DFT results

Q: What does strained cells' levels (r²SCAN, without spin-orbit coupling) give for chalcopyrite CdGeP2 (space group I-42d)?
A: The electron deformation potential is 5.2 eV.